{"compound": "a-SnO2", "system": "reaction Sn-O + HCl → Sn-Cl + H-O of one molecule with one Sn-O bond, product, from one representative scissile bond (2.07 Å) with the attacked Sn centre bound to 5 O and the leaving-group O bound to 3 Sn at 113° and 128° to the scissile bond", "method": "r²SCAN+rVV10", "remark": "a learned potential made the glass; other bonds change too; the molecule falls apart with no barrier; the attacked bond doesn't fully break", "Bader charge on the attacked Sn atom [e]": 2.45, "Bader effective charge of the departing O atom [e]": -1.32, "AIM charge on the chlorine atom from the reactant molecule [e]": -0.58, "q_Bader(transferred H) [e]": 0.65}